First-principles data

r²SCAN gives CdCoC2O6 in R-3 (remark: doubtful) a directionally averaged hole effective mass (harmonic mean) of 6.657 m₀. r²SCAN predicts that tetragonal GeO8SiTh2 in I-4m2, #119 has a directionally averaged hole effective mass (harmonic mean) of 1.430 m₀, an arithmetic mean of the Voigt and Reuss shear moduli of 57.52 GPa, a Young's modulus E in the Hill approximation of 155.3 GPa, a mixing enthalpy with respect to I41/amd ThGeO4 and I41/amd ThSiO4 of 4.719 meV atom⁻¹, a Poisson's ratio ν_H in the Hill approximation of 0.350 and a polycrystalline longitudinal elastic wave velocity v_l of 6.019 km s⁻¹.